Computed values

Within RPBE, a neutral Ti monovacancy (VTi) in TiTaNi₄ (F4̄3m) (24 atoms/cell) is found to have a density of states within about 0.4 eV of the Fermi level of 1.120 states/eV per atom, a net spin moment of the cell of 0.001 μB and a largest spin moment on one atom of 0.000 μB. Bi substituting for Sb (4-fold site) in LaAgSb2 (P4/nmm) (25% Bi) was studied in r2SCAN meta-GGA, where its density of states within about 0.4 eV of the Fermi level equals 0.295 states/eV per atom. Bi at the Se position (BiSe) (next to 3 Ti) in ordered Hf₀.₅Ti₀.₅Se₂ (P3̄m1) (1 in every 16 substituted) was studied in DFT-LDA (remark: doubtful: the average over energy may be far from the value at the Fermi level itself, and can even change the other way), where its density of states within about 0.4 eV of the Fermi level equals 0.367 states/eV per atom. Within GGA-PBE, a neutral Co monovacancy (VCo) in RhCo (R3̄m) (32 atoms/cell) is found to have a density of states within about 0.4 eV of the Fermi level of 1.462 states/eV per atom, a spin polarisation near the Fermi level of -30.15 %, a net spin moment of the cell of 35.42 μB and a largest spin moment on one atom of 1.933 μB.